{"compound": "rhombohedral ScInN2", "space_group": "R-3m", "system": "+1.2% biaxial strain parallel to (0001)", "method": "PBEsol", "lattice constant a [Å]": 3.291, "lattice constant c [Å]": 15.46, "density [g/cm³]": 6.451, "mean distance to the nearest neighbour [Å]": 2.277, "shortest distance from Sc to its first shell of neighbours [Å]": 2.258, "longest distance from Sc to its first shell of neighbours [Å]": 2.258}
{"compound": "orthorhombic TaNbN2", "space_group": "Pmm2", "method": "PBEsol", "lattice constant a [Å]": 2.863, "lattice constant b [Å]": 2.929, "lattice constant c [Å]": 5.071, "density [g/cm³]": 11.79, "mean distance to the nearest neighbour [Å]": 2.208, "shortest distance from N to its first shell of neighbours [Å]": 2.201}
{"compound": "Ni2SSe", "space_group": "P-6m2", "system": "at 3 GPa", "method": "PBEsol", "lattice constant a [Å]": 3.503, "lattice constant c [Å]": 5.082, "density [g/cm³]": 7.025, "mean distance to the nearest neighbour [Å]": 2.375, "shortest distance from Se to its first shell of neighbours [Å]": 2.415, "longest distance from Se to its first shell of neighbours [Å]": 2.415}
{"compound": "Pr2TiAlO6", "space_group": "R-3", "system": "-1% uniaxial strain along [0001]", "method": "PBE", "lattice constant a [Å]": 5.495, "lattice constant c [Å]": 13.14, "density [g/cm³]": 6.563, "mean distance to the nearest neighbour [Å]": 2.028, "shortest distance from Pr to its first shell of neighbours [Å]": 2.471, "longest distance from Pr to its first shell of neighbours [Å]": 2.471}
{"compound": "monoclinic TaNb2AsO10", "space_group": "Pm", "system": "external pressure of 12 GPa", "method": "r²SCAN", "lattice constant a [Å]": 3.804, "lattice constant b [Å]": 3.685, "lattice constant c [Å]": 12.50, "density [g/cm³]": 5.702, "mean distance to the nearest neighbour [Å]": 1.819, "shortest distance from Ta to its first shell of neighbours [Å]": 1.870}
{"compound": "rhombohedral ZnSiN2", "space_group": "R3m", "system": "+1.6% biaxial strain parallel to (0001)", "method": "PBE+D3(BJ)", "lattice constant a [Å]": 3.108, "lattice constant c [Å]": 15.44, "density [g/cm³]": 4.684, "mean distance to the nearest neighbour [Å]": 1.790, "shortest distance from N to its first shell of neighbours [Å]": 1.656, "longest distance from N to its first shell of neighbours [Å]": 2.106}
{"compound": "orthorhombic CoNiSi2", "space_group": "Pmc2_1", "system": "+1.5% biaxial strain parallel to (010)", "method": "PBE", "lattice constant a [Å]": 3.174, "lattice constant b [Å]": 5.754, "lattice constant c [Å]": 5.325, "density [g/cm³]": 5.934, "mean distance to the nearest neighbour [Å]": 2.289, "shortest distance from Si to its first shell of neighbours [Å]": 2.275}
{"compound": "monoclinic Bi4O4SeTe", "space_group": "C2/m", "system": "[001] axis strained uniaxially by +1.5%", "method": "PBE", "lattice constant a [Å]": 13.20, "lattice constant b [Å]": 3.954, "lattice constant c [Å]": 8.070, "density [g/cm³]": 9.137, "mean distance to the nearest neighbour [Å]": 2.552, "shortest distance from O to its first shell of neighbours [Å]": 2.344}
{"compound": "tetragonal MnFeCo3Ni3", "space_group": "P-4m2", "system": "+2.4% biaxial strain parallel to (001)", "method": "PBEsol", "lattice constant a [Å]": 3.595, "lattice constant c [Å]": 6.677, "density [g/cm³]": 8.920, "mean distance to the nearest neighbour [Å]": 2.439, "shortest distance from Ni to its first shell of neighbours [Å]": 2.446, "longest distance from Ni to its first shell of neighbours [Å]": 2.543}
{"compound": "RbScCuN2", "space_group": "P-4m2", "method": "LDA", "lattice constant a [Å]": 3.778, "lattice constant c [Å]": 6.172, "density [g/cm³]": 4.185, "mean distance to the nearest neighbour [Å]": 2.237}
{"compound": "orthorhombic Al3GaSb2As2", "space_group": "Cmm2", "system": "+2.4% biaxial strain parallel to (001)", "method": "PBEsol", "lattice constant a [Å]": 8.564, "lattice constant b [Å]": 8.565, "lattice constant c [Å]": 5.780, "density [g/cm³]": 4.261, "mean distance to the nearest neighbour [Å]": 2.550, "shortest distance from Sb to its first shell of neighbours [Å]": 2.634}
{"compound": "CoPt2NiAl4", "space_group": "I4mm", "system": "+1% biaxial strain in the (001) plane", "method": "PBEsol", "lattice constant a [Å]": 4.072, "lattice constant c [Å]": 12.65, "density [g/cm³]": 9.746, "mean distance to the nearest neighbour [Å]": 2.514, "shortest distance from Al to its first shell of neighbours [Å]": 2.486, "longest distance from Al to its first shell of neighbours [Å]": 3.191}